Computed values

formula & space group & case & method & remark & result \\
\hline
KSbF6 & R-3 & - & N12 & doubtful & direction-averaged hole mass mh (harmonic mean) 6.083 m0 \\
CO2 phase I & - & at 2 GPa & rVV10 & doubtful: two programs disagree under rVV10 & direction-averaged hole mass mh (harmonic mean) 3.748 m0 \\
Pb2Mg2S2TeSe & Pm & - & mTASK & - & direction-averaged hole mass mh (harmonic mean) 0.349 m0; median energy of optical excitations 6.054 eV \\
Al2GeSe & I-42d & -2.4% biaxial strain in the (001) plane, other dimensions held & MS1 & - & direction-averaged hole mass mh (harmonic mean) 0.509 m0; strain energy per atom 12.66 meV atom⁻¹; mean in-plane stress σ∥ (positive = tensile) -3.683 GPa \\
C2HgN2 & I-42d & +1.5% shear strain between [110] and [001] & r2SCAN+D3(BJ) & - & direction-averaged hole mass mh (harmonic mean) 2.277 m0; strain energy per atom 0.068 meV atom⁻¹; shear stress component 0.062 GPa \\
KCNS & Pbcm & +2% uniaxial strain along [100] & SCAN & doubtful & direction-averaged hole mass mh (harmonic mean) 1.512 m0 \\
Pb5Se4Te & I4/mmm & - & DFT (r2SCAN) & - & direction-averaged hole mass mh (harmonic mean) 0.163 m0 \\
Cs2SiH6 & Fm-3m & +1% uniaxial strain along [001] & DFT (PBEsol) & doubtful & direction-averaged hole mass mh (harmonic mean) 1.722 m0 \\
KNaPH & P3m1 & - & DFT (r2SCAN) & - & direction-averaged hole mass mh (harmonic mean) 1.081 m0 \\
C14H8S2 & P21/c & at 8 GPa & MGGAC & - & direction-averaged hole mass mh (harmonic mean) 1.263 m0 \\
PbCO3 & Pmmn & at 8 GPa & rev-vdW-DF2 & doubtful & direction-averaged hole mass mh (harmonic mean) 2.462 m0 \\
C4H8N12S6 & P21/c & - & r2SCAN+D3(BJ) & doubtful & direction-averaged hole mass mh (harmonic mean) 1.804 m0 \\
rhombohedral In2O3 & - & +2.25% shear strain between [1-100] and [11-20] & r2SCAN+D4 & doubtful & direction-averaged hole mass mh (harmonic mean) 1.594 m0 \\
Cu2KRbC4 & P-4m2 & at 4 GPa & DFT (PBEsol) & - & direction-averaged hole mass mh (harmonic mean) 3.042 m0 \\
SnS2O8 & C2/m & - & DFT-LDA & doubtful & direction-averaged hole mass mh (harmonic mean) 4.073 m0 \\
C8H9N3O2Se2 & P-1 & - & DFT-LDA & doubtful & direction-averaged hole mass mh (harmonic mean) 7.714 m0 \\